Calculated properties

At the r2SCAN meta-GGA level, AuLuO2 (P63/mmc) shows an electronic permittivity by r2SCAN of 5.44. According to r2SCAN meta-GGA, Be2MoN4Zn (Pc) has an electronic permittivity by r2SCAN of 6.79. According to r2SCAN meta-GGA, NaReO4 (I41/a) has an electronic permittivity by r2SCAN of 2.93. According to r2SCAN meta-GGA, yttrium borate (YBO3) (C2221) has an electronic permittivity by r2SCAN of 3.76. At the r2SCAN meta-GGA level, AgI5Li4 (I-4) shows an electronic permittivity by r2SCAN of 3.35. At the r2SCAN meta-GGA level, Al2BeS4 (Fd-3m) shows an electronic permittivity by r2SCAN of 5.71. At the r2SCAN meta-GGA level, BaCuNbSe4 (I-4) shows an electronic permittivity by r2SCAN of 7.48. According to r2SCAN meta-GGA, Ag3Bi2NaO6 (P6322) has an electronic permittivity by r2SCAN of 6.19.